At the DD-PBE0 on HSE06 geometries level, a complex of Si replacing Hf and Si replacing Hf in monoclinic hafnium(IV) oxide [P2<sub>1</sub>/c] (charge +1, spin 1/2, about C1 symmetry, nucleus: Si with 4 O at 1.65 to 1.71 Å, part of the defect, 3.2 Å from the atom with the most spin) shows an atomic spin population (Voronoi partitioning) of 0.000 electrons. According to HSE, a complex of Ga replacing Si and Be replacing Si in 4H-carborundum [P6<sub>3</sub>mc] (4H polytype, charge 0, spin 1/2, on the hexagonal site of Si and the hexagonal site of Si, about C1 symmetry, nucleus: Si with 4 C at 1.86 to 1.90 Å, 1.86 Å from the atom with the most spin) (remark: not fully relaxed; probably depends on the cell's size) has an atomic spin population (Voronoi partitioning) of -0.001 electrons, a l = 0 projected spin population in the atom's PAW sphere of -0.001 electrons, a p contribution to the site's PAW-sphere spin magnetisation of -0.003 electrons and a d-orbital spin population in the atom's PAW sphere of 0.004 electrons. At the r2SCAN on HSE06 geometries level, a complex of an O monovacancy and Ga replacing Hf in HfZrO<sub>4</sub> (hafnium zirconate) [Pc] (polar orthorhombic phase, Hf and Zr in alternate (001) planes, charge +2, spin 1/2, on the O site with 2 Hf and 1 Zr at a mean 2.11 Å, about C1 symmetry, nucleus: Hf with 7 O at 2.01 to 2.41 Å, 2.41 Å from the atom with the most spin) shows an atomic spin population (Voronoi partitioning) of -0.008 electrons. According to PBEsol on HSE06 geometries, a complex of a H interstitial defect and Mg replacing Al in w-aluminium nitride (charge +1, spin 1/2, about Cs symmetry, nucleus: Mg with 4 N at 1.98 to 2.23 Å, part of the defect, 2.23 Å from the atom with the most spin) has an atomic spin population (Voronoi partitioning) of 0.017 electrons.